First-principles data

Calculations on Ti₅Mo in No. 65 (on the lattice of V5Mo) with PET-OMat-S (machine-learned potential) (remark: without LO-TO splitting) yield a highest optical phonon frequency at Γ of 315 1/cm.
Calculations on Ba₂SnGe in No. 38 (+2.25% biaxial strain in the (001) plane, other dimensions held) with MACE-MPA-0 (machine-learned potential) (remark: without LO-TO splitting) yield a highest optical phonon frequency at Γ of 134 1/cm.
Calculations on Ta2ZrCN2 in P3m1 with TPSS yield a N(E) within ~0.2 eV of EF of 0.396 states/eV per atom.
Calculations on Ge₃N₄ in No. 220 with LDA (remark: doubtful: it includes the strain energy of another functional's geometry) yield an energy per atom referenced to the P63/m structure of 40.00 meV/atom.
With HISS, we obtain for V₂Fe in No. 164 a computed VBM–CBM gap of 0.00 eV.
With r2SCAN, we obtain for CaTl₂I₄ in No. 12 (at 3 GPa) an average volume per atom of 35.7 Å³/atom.
With r2SCAN+rVV10, we obtain for FeHfF₆ in No. 166 a formation energy per atom of -3.38 eV/atom.
Calculations on HfTiGe₂C₄ in No. 156 with r2SCAN (remark: doubtful) yield a harmonic mean of the directional hole effective masses of 1.383 m0.